crystal; theory; shortest bond from adsorbate Ta to surface N [Å]; shortest bond from adsorbate Ta to surface Ta [Å]; shortest bond from adsorbate O to surface Ta [Å]; shortest bond from adsorbate N to surface Ta [Å]; longest Ta-O bond length within the adsorbate [Å]; longest C-O bond length within the adsorbate [Å]
Ta(CH₃OH)(CH₃O)N on N-terminated ε-TaN(101̄1); rev-vdW-DF2; 2.23; 2.71; 2.14; 2.06; 2.14; 1.46